Computed values

r2SCAN gives WMoN (#129) (on the lattice of VMoN) (remark: without LO-TO splitting) a highest optical phonon frequency at Γ of 597 cm-1.
PBEsol gives Sc4InGaN6 (#10) (remark: without LO-TO splitting) a highest optical phonon frequency at Γ of 650 cm-1.
MACE-MPA-0 (machine-learned potential) gives RhCu2In (P4/mmm) (remark: without LO-TO splitting) a highest optical phonon frequency at Γ of 198 cm-1.
PET-OMat-S (machine-learned potential) predicts that NiAs-type AuSn (+1% uniaxial strain along [11-20], other dimensions held) (remark: without LO-TO splitting) has a highest optical phonon frequency at Γ of 152 cm-1.
PBEsol predicts that Cu2AgAlS4 (#121) (remark: without LO-TO splitting) has a highest optical phonon frequency at Γ of 440 cm-1.
rVV10 predicts that TeSe2 (#5) (-1.6% uniaxial strain along [010]) (remark: doubtful: it relaxed to a cell whose proportions differ from the given one's by over 8%; without LO-TO splitting) has a highest optical phonon frequency at Γ of 165 cm-1.
PBEsol gives AuInPd2 (#99) (remark: without LO-TO splitting) a highest optical phonon frequency at Γ of 174 cm-1.
HSE06 predicts that BeMn4Se2Te3 (Cm) (remark: not the ground state; without LO-TO splitting) has a highest optical phonon frequency at Γ of 464 cm-1.